Computed values

RbTlI2 (space group R3m), Hg substituting for Tl, 1 in 7 by PBEsol -> net spin magnetic moment per cell 1 μ_B, maximum atom-resolved spin moment 0.392 μ_B
Ba2IrPdIn4 intermetallic (space group Amm2), (010) surface, 11.3 Å film by PBEsol -> surface energy σ 0.93 J m-2
ordered ScHf0.75Zr0.25N2 (space group R-3m), phosphorus substitutional on nitrogen (next to 2 Hf, 3 Sc and 1 Zr), 1 in 16 by SevenNet-0 (machine-learned potential) -> ΔE_sub 3.05 eV
BiSbSe2Te (space group P-1), bromine substitutional on selenium (next to 2 Bi and 1 Sb), 1 in 12 by r2SCAN+D3(BJ) -> a 4.243 Å, cell parameter along the b axis 7.279 Å, cell parameter along the c axis 10.17 Å, average bond length at the dopant site (3 nearest neighbors) 3.050 Å, relative change in mean atomic volume 1.333 %
yttrium scandium indium nitride (Y3Sc3In2N8) (space group R-3m) by r²SCAN -> a 3.333 Å, cell parameter along the c axis 64.35 Å
palladium tetrafluoride (PdF4) (space group Fdd2), (100) surface, 6.9 Å film by MACE-MPA-0+D3(BJ) (machine-learned potential) -> surface energy σ 0.57 J m-2
ordered LaP0.5As0.5(110) (space group P4/mmm), 6.0 Å film by HSE06 (remark: doubtful: this k-mesh is coarse for a metal) -> ionisation energy 3.87 eV
Mn3Al4 intermetallic (space group I4/mmm), copper substitutional on manganese (8-fold site), 1 in 15 by PET-OMat-S (machine-learned potential) -> ΔE_sub 0.65 eV
calcium palladium gold silicide (Ca2Pd3AuSi4) (space group P-4m2) by PBEsol -> electronic DOS in a window of about ±0.4 eV centered on the Fermi energy 0.471 states/eV per atom
silver zinc aluminum selenide (AgZn2AlSe4) (space group I-42m), (100) surface, 8.6 Å film by HSE06 -> average distance from each atom to its closest neighbor 2.376 Å, film thickness measured between the outermost atomic centers 8.894 Å, shortest nearest-neighbor distance 2.290 Å
Mg10LaPd2 (space group P-1), neutral Mg vacancy (10-fold site), 26-atom cell by r2SCAN+SOC -> electronic DOS in a window of about ±0.4 eV centered on the Fermi energy 0.518 states/eV per atom
SnGe14C (space group P3m1), neutral Sn vacancy, 64-atom cell, from the pure elements by HSE06 (remark: doubtful: it includes the strain energy of another functional's geometry) -> defect formation enthalpy ΔH_f 1.89 eV
lead tantalum ruthenium oxide (Pb2TaRuO6) (space group R-3), (11-20) surface, 8.5 Å film by PBEsol -> electronic DOS in a window of about ±0.2 eV centered on the Fermi energy 0.220 states/eV per atom, spin polarization near the Fermi level -45.36 %, maximum atom-resolved spin moment 0.606 μ_B
TiB (space group Pnma) by r2SCAN+rVV10 -> electronic DOS in a window of about ±0.4 eV centered on the Fermi energy 0.486 states/eV per atom
RhCu7 intermetallic (space group Fm-3m), neutral copper vacancy (next to 10 Cu and 2 Rh), 32-atom cell, Rh-rich by PET-OMat-S (machine-learned potential) -> defect formation enthalpy ΔH_f 1.28 eV
PtAl3 (space group Pnma), (010) surface, 11.5 Å film by HSE06 -> calculated E_gap 0.00 eV